We ran LDA on a sheet of Hf4S4Te3Se (on the lattice of Ti4S4Te3Se) and found that its density of states within about 0.2 eV of the Fermi level is 0.290 states/eV per atom.